With optB88-vdW, we obtain for a neutral Sn interstitial in Sn4As3 (space group R-3m) (28-atom cell) (remark: doubtful) a density of states within about 0.4 eV of the Fermi energy of 0.299 states/eV per atom. With optB86b-vdW, we obtain for substitutional S on the Se site in VWSe<sub>2</sub>Te<sub>2</sub> (space group P-6m2) (on 1 of 8 sublattice sites) a density of states within about 0.4 eV of the Fermi energy of 0.346 states/eV per atom, a degree of spin polarisation around E<sub>F</sub> of -26.05 %, a net spin magnetic moment per cell of 3.816 μ_B and a largest atomic spin magnetic moment of 0.887 μ_B. With PW91, we obtain for SrPtSi (space group P213) a density of states within about 0.4 eV of the Fermi energy of 0.262 states/eV per atom. Calculations on fcc nickel with DFT-PBE yield a density of states within about 0.4 eV of the Fermi energy of 1.484 states/eV per atom, a degree of spin polarisation around E<sub>F</sub> of -69.13 % and a largest atomic spin magnetic moment of 0.634 μ_B. In the lab, it shows an ordered moment of 0.6 μB (fcc, for Ni, 0 K, neutron diffraction). With DFT-PBEsol, we obtain for Au<sub>7</sub>Pd (space group Fm-3m) a density of states within about 0.4 eV of the Fermi energy of 0.291 states/eV per atom, a maximum zone-centre vibrational frequency of the computational cell of 167.9 cm-1 and an alloy formation energy referenced to the Fm-3m phases of gold and palladium of -44.66 meV/atom. With DFT-PBE, we obtain for substitutional Mo on the Ti site in ordered Zr<sub>0.5</sub>Ti<sub>0.5</sub>Si<sub>2</sub> (space group Amm2) (on 1 of 5 sublattice sites) a density of states within about 0.4 eV of the Fermi energy of 0.343 states/eV per atom. Calculations on a neutral H interstitial in AgAl (space group Pmmn) (under -1.2% of biaxial strain in the (010) plane, 32-atom cell) with DFT-PBE yield a density of states within about 0.4 eV of the Fermi energy of 0.272 states/eV per atom. With DFT-PBE, we obtain for Pd3PtGe2Si2 (space group Pm) a density of states within about 0.4 eV of the Fermi energy of 0.259 states/eV per atom. With WC, we obtain for BiSn<sub>5</sub>Cu<sub>3</sub>Au<sub>3</sub> (space group P3m1) a density of states within about 0.4 eV of the Fermi energy of 0.365 states/eV per atom. With DFT (r2SCAN), we obtain for substitutional Ga on the Si site (site 1 of 8) in NiPd<sub>2</sub>Pt<sub>5</sub>Si<sub>8</sub> (space group Pm) (x_Ga = 12.5%) a density of states within about 0.4 eV of the Fermi energy of 0.230 states/eV per atom. Calculations on a neutral Ru self-interstitial in elemental ruthenium (space group Fm-3m) (supercell of 27 atoms) with AM05 yield a density of states within about 0.4 eV of the Fermi energy of 0.924 states/eV per atom. Calculations on WNbS2Te2 (space group P3m1) with r²SCAN+rVV10+SOC (remark: doubtful: the average over energy may be far from the value at the Fermi level itself, and can even change the other way) yield a density of states within about 0.4 eV of the Fermi energy of 0.427 states/eV per atom. With PBE+D3(BJ), we obtain for NbW2MoSe8 (space group Pmm2) a density of states within about 0.4 eV of the Fermi energy of 0.265 states/eV per atom. With DFT-PBEsol, we obtain for a neutral vacant N site in TaWN<sub>2</sub> (space group P-6m2) (supercell of 36 atoms) a density of states within about 0.4 eV of the Fermi energy of 0.311 states/eV per atom. With PW91, we obtain for an ultrathin sheet of Ta<sub>3</sub>Se<sub>4</sub>S<sub>2</sub> a density of states within about 0.4 eV of the Fermi energy of 0.456 states/eV per atom. Calculations on SnVS<sub>4</sub> (space group P2/m) with DFT (r2SCAN) (remark: not the ground state) yield a density of states within about 0.4 eV of the Fermi energy of 0.429 states/eV per atom and a largest atomic spin magnetic moment of 1.084 μ_B. Calculations on FeCo (space group R-3m) with DFT-PBE yield a density of states within about 0.4 eV of the Fermi energy of 1.188 states/eV per atom, a degree of spin polarisation around E<sub>F</sub> of -44.82 % and a largest atomic spin magnetic moment of 2.484 μ_B. When Fe0.5Co0.5 (alloy) is measured, the ordered moment is 2.9 μB (for Fe, neutron diffraction). Calculations on a neutral Al antisite on the Pt site in FeSi-type AlPt (supercell of 32 atoms) with SCAN yield a density of states within about 0.4 eV of the Fermi energy of 0.171 states/eV per atom. Calculations on a neutral O vacancy (next to 1 Re and 1 W) in WReO6 (space group P4/mmm) (32-atom cell) with DFT (LDA) yield a density of states within about 0.4 eV of the Fermi energy of 0.255 states/eV per atom. Calculations on substitutional O on the C site in rock-salt tantalum(IV) carbide (space group Fm-3m) (on 1 of 16 sublattice sites) with DFT (r2SCAN) yield a density of states within about 0.4 eV of the Fermi energy of 0.284 states/eV per atom. With PW91, we obtain for Ga<sub>6</sub>Mn<sub>2</sub>Zr<sub>3</sub> (space group Pmmn) a density of states within about 0.4 eV of the Fermi energy of 0.525 states/eV per atom, a degree of spin polarisation around E<sub>F</sub> of 0.58 % and a largest atomic spin magnetic moment of 2.085 μ_B. With DFT-PBE, we obtain for ordered Ta<sub>0.75</sub>Nb<sub>0.25</sub>N (space group Pmm2) a density of states within about 0.4 eV of the Fermi energy of 0.070 states/eV per atom. Calculations on a neutral vacant Li site (14-fold site) in GaLi<sub>2</sub> (space group Cmcm) (supercell of 36 atoms) with DFT (LDA) yield a density of states within about 0.4 eV of the Fermi energy of 0.263 states/eV per atom. Calculations on SnAgLi<sub>2</sub> (space group F-43m) with rVV10 yield a density of states within about 0.4 eV of the Fermi energy of 0.259 states/eV per atom. Calculations on TiWSi<sub>2</sub> (space group P-6m2) with DFT (r2SCAN) yield a density of states within about 0.4 eV of the Fermi energy of 0.462 states/eV per atom. Calculations on Sn<sub>3</sub>SiGeC<sub>3</sub> (space group P3m1) with SCAN yield a density of states within about 0.4 eV of the Fermi energy of 0.193 states/eV per atom. With RPBE, we obtain for Nb<sub>2</sub>TiHf<sub>3</sub>N<sub>6</sub> (space group C2/m) a density of states within about 0.4 eV of the Fermi energy of 0.365 states/eV per atom. Calculations on A15 IrMo<sub>3</sub> with DFT (r2SCAN) yield a density of states within about 0.4 eV of the Fermi energy of 1.073 states/eV per atom. Calculations on substitutional Pb on the Al site (next to 10 Al and 2 Mo) in Al<sub>5</sub>Mo (space group C2/c) (on 1 of 30 sublattice sites) with DFT (LDA) yield a density of states within about 0.4 eV of the Fermi energy of 0.289 states/eV per atom. Calculations on Pt<sub>2</sub>Li (space group Fd-3m) with LAK (remark: doubtful) yield a density of states within about 0.4 eV of the Fermi energy of 0.345 states/eV per atom. Calculations on neutral interstitial H in IrTiO<sub>4</sub> (space group Cmmm) (supercell of 24 atoms) with DFT (r2SCAN) yield a density of states within about 0.4 eV of the Fermi energy of 0.301 states/eV per atom. Calculations on Co<sub>6</sub>NbTi (space group P4/mmm) with revTPSS yield a density of states within about 0.4 eV of the Fermi energy of 1.141 states/eV per atom.